Computed values

crystal & symmetry & system & theory & result \\
\hline
ScRhZrRuTe2 & P21/m & (10-1) surface & r²SCAN & adsorption energy of the undissociated CH$_{4}$ molecule with the r²SCAN meta-GGA -0.31 eV \\
AlAu$_{4}$Pd$_{5}$ (010) surface & #65 & slab: large & r²SCAN & adsorption energy E$_{ads}$ of O at the r2SCAN level 2.73 eV; r2SCAN-calculated adsorption energy E$_{ads}$ for OOH 4.35 eV; r2SCAN adsorption energy of O relative to that of OOH -1.62 eV \\
Ca$_{5}$Sb$_{3}$ (0001) surface & #193 & - & r²SCAN & γ$_{surf}$ 0.52 J m-2 \\
Ru$_{2}$Mo$_{2}$Ti$_{3}$ (10-17) surface & #166 & - & r²SCAN & γ$_{surf}$ 2.73 J m-2 \\
Mo$_{4}$Bi$_{3}$As$_{3}$Te$_{8}$ & #143 & - & r2SCAN+rVV10 & formation enthalpy -0.15 eV atom⁻¹ \\
Ti2V2Mo6ZnGe3C8 & Aem2 & - & r²SCAN & formation enthalpy -0.34 eV atom⁻¹ \\
Sn$_{3}$Au$_{2}$IrNa$_{3}$ (10-11) surface & #189 & - & r²SCAN & γ$_{surf}$ 0.67 J m-2 \\
Li6Zn9N8 & Imm2 & - & r²SCAN & shear modulus μ 82 GPa; elastic modulus 203 GPa \\
(001)-oriented Bi2 Ni1 Tb5 surface & Pnma, orthorhombic & - & r²SCAN & work function φ 2.98 eV \\
AlKTe$_{2}$ & #43 & - & r2SCAN+rVV10 & formation enthalpy -0.91 eV atom⁻¹ \\
Ti$_{2}$K$_{2}$Si$_{2}$O & #139 & - & r²SCAN & volume per atom 25.2 Å^3/atom \\
In$_{2}$La$_{5}$K$_{2}$Te$_{6}$ & #186 & - & r2SCAN+rVV10 & incompressibility 39 GPa \\